Crystal  Symmetry  Case  Theory  Remark  Result  expt.
Ga3 Hf2 N3 Zr4  P1  -  r²SCAN  -  density of states within about 0.4 eV of the Fermi energy 0.354 states/eV per atom; highest Γ-point phonon frequency of the simulation cell 535.5 cm⁻¹; ΔE_mix vs. R3m Hf2GaN and R3m Zr2GaN -1.169 meV atom⁻¹  -
L10 CrPt  -  -  LDA  -  density of states within about 0.4 eV of the Fermi energy 0.969 states/eV per atom; maximum spin magnetic moment on a single atom 1.433 Bohr magnetons  CrPt (CuAu (L1_0) type, P4/mmm): ordered moment 2.24 μB (for Cr, 298 K, neutron diffraction)
Au4 Hf1 Zn1  P-1  -  HSE03  -  density of states within about 0.4 eV of the Fermi energy 0.273 states/eV per atom  -
CaTaO3  P4/mbm  -  r²SCAN  -  density of states within about 0.4 eV of the Fermi energy 0.256 states/eV per atom  -
Y2HfN3  C2/m  -  HSE06  -  density of states within about 0.4 eV of the Fermi energy 0.154 states/eV per atom  -
Fe3 Pt8 Ru1  C2/m  -  PBEsol  not the ground state  density of states within about 0.4 eV of the Fermi energy 0.924 states/eV per atom; electron spin polarization in an energy window around EF -0.76 %; G_VRH 111.5 GPa; VRH Young's modulus 292.6 GPa; highest Γ-point phonon frequency of the simulation cell 256.4 cm⁻¹; maximum spin magnetic moment on a single atom 2.996 Bohr magnetons  -
Al3 Pd2 Sn1  Pn-3m  -  r²SCAN  -  density of states within about 0.4 eV of the Fermi energy 0.338 states/eV per atom; G_VRH 40.64 GPa; VRH Young's modulus 109.4 GPa; highest Γ-point phonon frequency of the simulation cell 269.9 cm⁻¹; ν (Hill average) 0.346; longitudinal acoustic velocity (polycrystalline average) 5.270 km s⁻¹  -
Sc3Zr  I4/mmm  -  HSE06  -  density of states within about 0.4 eV of the Fermi energy 1.237 states/eV per atom  -
LuScZnIn  I4/mmm  -  LDA (VWN)  -  density of states within about 0.4 eV of the Fermi energy 0.685 states/eV per atom  -
Co1 Nb10 Rh1  C2/m  -  HISS  -  density of states within about 0.4 eV of the Fermi energy 0.654 states/eV per atom  -
Hf1 Se4 Sn2 Te2  C2/m  -  HSE06+D3(BJ)  doubtful: it relaxed to a cell whose proportions differ from the given one's by over 8%  density of states within about 0.4 eV of the Fermi energy 0.215 states/eV per atom  -
N3 Nb1 Ti1 Zr1  P-3m1  -  optB86b-vdW  -  density of states within about 0.4 eV of the Fermi energy 0.328 states/eV per atom  -
Al1 La3 Li3 Mg2 Y3  Imm2  cell parameters taken from La3Y3Zn3Mg2Al  r²SCAN  -  density of states within about 0.4 eV of the Fermi energy 1.035 states/eV per atom  -
CuPdNi2  P2/m  -  r2SCAN+rVV10  -  density of states within about 0.4 eV of the Fermi energy 0.902 states/eV per atom; electron spin polarization in an energy window around EF -63.44 %; maximum spin magnetic moment on a single atom 0.793 Bohr magnetons  -
Ga1 Ge1 Pt1  F-43m  -  MS-B86bl  doubtful  density of states within about 0.4 eV of the Fermi energy 0.345 states/eV per atom  -
Se5 Te1 Ti3  P31m  -  MVS  -  density of states within about 0.4 eV of the Fermi energy 0.316 states/eV per atom  -
Cr1 N4 Ti3  Pm-3m  -  HSE06  -  density of states within about 0.4 eV of the Fermi energy 0.279 states/eV per atom; electron spin polarization in an energy window around EF -4.43 %; highest Γ-point phonon frequency of the simulation cell 590.8 cm⁻¹; maximum spin magnetic moment on a single atom 2.291 Bohr magnetons  -
La4 O8 Pd3  I4/mmm  (001)-plane biaxial strain: +1.6%  r²SCAN  -  density of states within about 0.4 eV of the Fermi energy 0.151 states/eV per atom; E(ε) − E(0) 9.382 meV atom⁻¹; mean in-plane stress σ∥ (positive = tensile) 6.240 GPa  -
Ba1 Si2  P6_3/mmc  -  PBEsol  -  density of states within about 0.4 eV of the Fermi energy 0.321 states/eV per atom; orientationally averaged unscreened plasma frequency 3.733 eV; unscreened plasma energy in the basal plane 3.814 eV; Drude ħω_p (c-axis component) 3.566 eV; directionally averaged resistivity–mean free path product 23.45 10⁻¹⁶ Ω m²; basal-plane resistivity scaling figure of merit (ρ0λ) 23.15 10⁻¹⁶ Ω m²  -
Pd1 Sn2  Fm-3m  -  vdW-DF-cx  doubtful  density of states within about 0.4 eV of the Fermi energy 0.401 states/eV per atom  -
Al2 Ga1 Y6 Zn3  Immm  -  HSE06  -  density of states within about 0.4 eV of the Fermi energy 0.465 states/eV per atom; ΔE_mix vs. Fm-3m Y2ZnAl and Fm-3m Y2ZnGa -1.243 meV atom⁻¹  -
Cs2RuBrCl5  I4mm  -  LDA  -  density of states within about 0.4 eV of the Fermi energy 0.493 states/eV per atom; electron spin polarization in an energy window around EF -80.20 %; maximum spin magnetic moment on a single atom 1.399 Bohr magnetons  -
Hg4 Mg2 S1 Se4 Te1  C2/m  -  r²SCAN  -  density of states within about 0.4 eV of the Fermi energy 0.295 states/eV per atom  -
Y3 Zn1  P4/mmm  -  optB86b-vdW  -  density of states within about 0.4 eV of the Fermi energy 1.254 states/eV per atom  -